NiReB₂ (#38) by BLYP (remark: doubtful: it includes the strain energy of another functional's geometry) → formation energy from the elements -0.03 eV/atom
Ti₂HfZr₃Ge₂Si (#38) by DFT-PBEsol → formation energy from the elements -0.82 eV/atom
LiNbO3-type ZnGeO3 (R3c) by RPA@r2SCAN → formation energy from the elements -1.77 eV/atom
MgCaLi₂Cl₆ (#146) by r2SCAN+D3(BJ) (remark: doubtful: it includes the strain energy of another functional's geometry) → formation energy from the elements -2.34 eV/atom
Ga5AlP6 (P3m1) by PET-OMAD-S+D3(BJ) (machine-learned potential) → formation energy from the elements -0.40 eV/atom
Cd3SnSe4 (Pm-3m) by PET-OMAD-S (machine-learned potential) → formation energy from the elements -0.47 eV/atom
Zn₂SnTl₂Te₄ (#12) by optB88-vdW (remark: doubtful: it includes the strain energy of another functional's geometry) → formation energy from the elements -0.33 eV/atom
SrSeS (#63) by vdW-DF3-opt1 → formation energy from the elements -1.43 eV/atom